DFT results

Measurements on unstrained TiO2 (anatase, I41/amd) find a band gap of 3.2 eV. According to GGA-PBEsol, anatase TiO2 (-2% uniaxial deformation along [110]) has a calculated bandgap energy of 2.19 eV.